Computed values

[DFT (r2SCAN)] TiPtAl (P-62m): bare Drude plasma energy = 2.64 eV, smallest eigenvalue of the unscreened plasma frequency tensor = 0.76 eV, lowest-energy plasmon = 14.54 eV, LSPR quality factor −ε′/ε″ (λ = 633 nm) = 0.01, opaque-surface solar absorptance α_sol = 42 %, daylight transmittance of a 10 nm film = 19 %
[DFT (r2SCAN)] Pd3CaP (P4/nmm): bare Drude plasma energy = 3.43 eV, smallest eigenvalue of the unscreened plasma frequency tensor = 3.35 eV, lowest-energy plasmon = 12.37 eV, opaque-surface solar absorptance α_sol = 47 %, daylight transmittance of a 10 nm film = 26 %, width of the photon-energy range with hyperbolic dispersion = 0.00 eV
[DFT (r2SCAN)] ZnAuAgSc (F-43m): bare Drude plasma energy = 5.72 eV, lowest-energy plasmon = 12.01 eV, LSPR quality factor −ε′/ε″ (λ = 633 nm) = 1.1, opaque-surface solar absorptance α_sol = 34 %, daylight transmittance of a 10 nm film = 48 %, average interband dielectric loss factor ε″ over the 800–2500 nm band = 34
[DFT (r2SCAN)] Ca6Ag16P (Im-3m): bare Drude plasma energy = 3.11 eV, lowest-energy plasmon = 8.86 eV, LSPR quality factor −ε′/ε″ (λ = 633 nm) = 1.3, opaque-surface solar absorptance α_sol = 30 %, daylight transmittance of a 10 nm film = 42 %, average interband dielectric loss factor ε″ over the 800–2500 nm band = 42
[DFT (r2SCAN)] Ga4AgCa5 (P4/mmm): bare Drude plasma energy = 5.76 eV, smallest eigenvalue of the unscreened plasma frequency tensor = 5.10 eV, lowest-energy plasmon = 11.20 eV, LSPR quality factor −ε′/ε″ (λ = 633 nm) = 1.2, opaque-surface solar absorptance α_sol = 30 %, daylight transmittance of a 10 nm film = 43 %
[DFT (r2SCAN)] Ca3In (P63/mmc): bare Drude plasma energy = 1.83 eV, smallest eigenvalue of the unscreened plasma frequency tensor = 1.76 eV, lowest-energy plasmon = 10.07 eV, LSPR quality factor −ε′/ε″ (λ = 633 nm) = 1.1, opaque-surface solar absorptance α_sol = 42 %, daylight transmittance of a 10 nm film = 49 %
[DFT (r2SCAN)] GaScY2O (P4/mmm): bare Drude plasma energy = 3.74 eV, smallest eigenvalue of the unscreened plasma frequency tensor = 3.68 eV, lowest-energy plasmon = 9.09 eV, LSPR quality factor −ε′/ε″ (λ = 633 nm) = 0.08, opaque-surface solar absorptance α_sol = 46 %, daylight transmittance of a 10 nm film = 24 %
[DFT (r2SCAN)] Ba3Cu4P4 (P-3m1): bare Drude plasma energy = 2.51 eV, smallest eigenvalue of the unscreened plasma frequency tensor = 0.23 eV, lowest-energy plasmon = 12.04 eV, opaque-surface solar absorptance α_sol = 62 %, daylight transmittance of a 10 nm film = 50 %, width of the photon-energy range with hyperbolic dispersion = 0.20 eV
[DFT (r2SCAN)] PtNi2Mn (P4/mmm): bare Drude plasma energy = 5.84 eV, smallest eigenvalue of the unscreened plasma frequency tensor = 5.72 eV, opaque-surface solar absorptance α_sol = 38 %, daylight transmittance of a 10 nm film = 14 %, width of the photon-energy range with hyperbolic dispersion = 0.00 eV, average interband dielectric loss factor ε″ over the 800–2500 nm band = 29
[DFT (r2SCAN)] Au5Ge (C2): bare Drude plasma energy = 5.88 eV, smallest eigenvalue of the unscreened plasma frequency tensor = 5.05 eV, LSPR quality factor −ε′/ε″ (λ = 633 nm) = 0.71, opaque-surface solar absorptance α_sol = 29 %, daylight transmittance of a 10 nm film = 25 %, width of the photon-energy range with hyperbolic dispersion = 0.00 eV
[r2SCAN+rVV10] BaSrPtGe (R3m): bare Drude plasma energy = 2.43 eV, smallest eigenvalue of the unscreened plasma frequency tensor = 0.61 eV, lowest-energy plasmon = 9.54 eV, LSPR quality factor −ε′/ε″ (λ = 633 nm) = 0.69, opaque-surface solar absorptance α_sol = 48 %, daylight transmittance of a 10 nm film = 59 %
[DFT (r2SCAN)] Co2La2Br (P-6m2): bare Drude plasma energy = 1.99 eV, smallest eigenvalue of the unscreened plasma frequency tensor = 0.95 eV, lowest-energy plasmon = 10.16 eV, opaque-surface solar absorptance α_sol = 54 %, daylight transmittance of a 10 nm film = 30 %, width of the photon-energy range with hyperbolic dispersion = 0.00 eV
[DFT (r2SCAN)] Zn5Au3Ag (P63/mcm): bare Drude plasma energy = 6.39 eV, lowest-energy plasmon = 11.12 eV, LSPR quality factor −ε′/ε″ (λ = 633 nm) = 1.4, opaque-surface solar absorptance α_sol = 19 %, daylight transmittance of a 10 nm film = 20 %, width of the photon-energy range with hyperbolic dispersion = 0.00 eV
[DFT (r2SCAN)] Zn2Ni6CN (P4/mmm): bare Drude plasma energy = 3.23 eV, smallest eigenvalue of the unscreened plasma frequency tensor = 2.92 eV, lowest-energy plasmon = 15.97 eV, opaque-surface solar absorptance α_sol = 48 %, daylight transmittance of a 10 nm film = 33 %, width of the photon-energy range with hyperbolic dispersion = 0.00 eV
[DFT (r2SCAN)] ZrAuZn2 (Cmcm): bare Drude plasma energy = 3.97 eV, smallest eigenvalue of the unscreened plasma frequency tensor = 3.33 eV, lowest-energy plasmon = 13.79 eV, opaque-surface solar absorptance α_sol = 42 %, daylight transmittance of a 10 nm film = 22 %, width of the photon-energy range with hyperbolic dispersion = 0.00 eV
[DFT (r2SCAN)] AuZr4C2 (Cmcm): bare Drude plasma energy = 3.03 eV, smallest eigenvalue of the unscreened plasma frequency tensor = 1.87 eV, lowest-energy plasmon = 15.54 eV, opaque-surface solar absorptance α_sol = 49 %, daylight transmittance of a 10 nm film = 38 %, width of the photon-energy range with hyperbolic dispersion = 0.00 eV
[DFT (r2SCAN)] PtCa3Ba (Pm-3m): bare Drude plasma energy = 2.67 eV, lowest-energy plasmon = 7.12 eV, LSPR quality factor −ε′/ε″ (λ = 633 nm) = 0.41, opaque-surface solar absorptance α_sol = 49 %, daylight transmittance of a 10 nm film = 48 %, average interband dielectric loss factor ε″ over the 800–2500 nm band = 21
[DFT (r2SCAN)] ordered CaGa2.5Al1.5 (P-4m2): bare Drude plasma energy = 4.76 eV, smallest eigenvalue of the unscreened plasma frequency tensor = 2.30 eV, lowest-energy plasmon = 13.43 eV, opaque-surface solar absorptance α_sol = 37 %, daylight transmittance of a 10 nm film = 13 %, width of the photon-energy range with hyperbolic dispersion = 0.32 eV
[DFT (r2SCAN)] Ga5Au2Mg5 (C2/m): bare Drude plasma energy = 6.16 eV, smallest eigenvalue of the unscreened plasma frequency tensor = 5.33 eV, lowest-energy plasmon = 12.52 eV, LSPR quality factor −ε′/ε″ (λ = 633 nm) = 0.51, opaque-surface solar absorptance α_sol = 26 %, daylight transmittance of a 10 nm film = 16 %
[DFT (r2SCAN)] Al2Cu4Pa (I4/mmm): bare Drude plasma energy = 3.15 eV, smallest eigenvalue of the unscreened plasma frequency tensor = 2.50 eV, lowest-energy plasmon = 15.33 eV, opaque-surface solar absorptance α_sol = 42 %, daylight transmittance of a 10 nm film = 18 %, width of the photon-energy range with hyperbolic dispersion = 0.00 eV
[DFT (r2SCAN)] Ga2Pt3Pd (Pmc21): bare Drude plasma energy = 4.22 eV, smallest eigenvalue of the unscreened plasma frequency tensor = 3.40 eV, lowest-energy plasmon = 20.24 eV, LSPR quality factor −ε′/ε″ (λ = 633 nm) = 0.30, opaque-surface solar absorptance α_sol = 39 %, daylight transmittance of a 10 nm film = 24 %
[DFT (r2SCAN)] Cu2PrGe2 (I4/mmm): bare Drude plasma energy = 5.21 eV, smallest eigenvalue of the unscreened plasma frequency tensor = 5.14 eV, lowest-energy plasmon = 15.20 eV, LSPR quality factor −ε′/ε″ (λ = 633 nm) = 0.03, opaque-surface solar absorptance α_sol = 45 %, daylight transmittance of a 10 nm film = 29 %
[DFT (r2SCAN)] Zr3Ir2AuAl3 (P-62m): bare Drude plasma energy = 3.46 eV, smallest eigenvalue of the unscreened plasma frequency tensor = 0.97 eV, lowest-energy plasmon = 16.48 eV, opaque-surface solar absorptance α_sol = 43 %, daylight transmittance of a 10 nm film = 17 %, width of the photon-energy range with hyperbolic dispersion = 0.51 eV
[DFT (r2SCAN)] Pd9NbMg2 (P4/mmm): bare Drude plasma energy = 3.97 eV, smallest eigenvalue of the unscreened plasma frequency tensor = 2.88 eV, lowest-energy plasmon = 8.31 eV, LSPR quality factor −ε′/ε″ (λ = 633 nm) = 0.18, opaque-surface solar absorptance α_sol = 38 %, daylight transmittance of a 10 nm film = 16 %